Calculations on Fe3Al in I4/mmm with r²SCAN yield a permittivity at 633 nm (ε1) of -4.0 and a permittivity at 633 nm (ε2) of 18.
Calculations on CaLa3Ga2 in Pmc21 with r²SCAN yield a nearest neighbours (La–Ga) of 3.08 Å and a nearest neighbours (Ca–Ga) of 3.27 Å.
With r2SCAN shifted to the HSE06 gap, we obtain for Na2ZnSi2S6 in Cc a refractive index at long wavelengths of 2.08, an electronic permittivity of 4.33, a refractive index at 589 nm of 2.15, a birefringence at long wavelengths of 0.026, a birefringence at 589 nm of 0.032 and a Abbe number of 23.
With r²SCAN, we obtain for Zr4Ru3Zn in Pmmm a resistivity times mean free path along worst axis of 28.8 ×10⁻¹⁶ Ω m².
Calculations on FrF3 in P212121 with r²SCAN yield an electrons per atom (filled shells, F 2p) of 5.3 and a band centre from the valence band top (filled shells, F 2p) of -1.48 eV.
Calculations on Sc3MgFe in Pmma with r²SCAN yield a states at the Fermi level of 0.74 per eV per atom.
With r²SCAN, we obtain for Sc3Ru4Al in Pmmm a mean Bader charge (Sc) of 1.48 e, a mean Bader charge (Ru) of -1.53 e and a mean Bader charge (Al) of 1.66 e.
With r²SCAN, we obtain for Li2CeBiS4 in P2/m a mean electron effective mass of 0.61 electron masses.